{"formula": "(100)-oriented Mo2 Ru1 Te4 surface", "sg": "P1̄, No. 2", "case": "slab thickness = 13.8 Å", "xc": "HSEsol", "computed smallest direct gap [eV]": 0.613}
{"formula": "Rb2SrSnTe4", "sg": "I-42m", "case": "(001) surface, 15.9 Å film", "xc": "r2SCAN", "surface energy [J/m2]": 0.47}
{"formula": "Co1 Ni1", "sg": "P3̄m1, No. 164", "xc": "r2SCAN", "density of states within about 0.2 eV of the Fermi level [states/eV per atom]": 0.760, "mean Fermi velocity [10⁵ m/s]": 3.843, "spin polarisation near the Fermi level [%]": -65.22, "largest spin moment on one atom [μB]": 1.867, "expt.": "Co1 Ni1 (Fm-3m): ordered moment 1.8 μB (for Co, neutron diffraction)"}
{"formula": "(001)-oriented Ge1 O4 Ti1 surface", "sg": "P2₁/c, No. 14", "case": "slab thickness = 7.4 Å", "xc": "PBEsol", "surface energy [J/m2]": 1.31}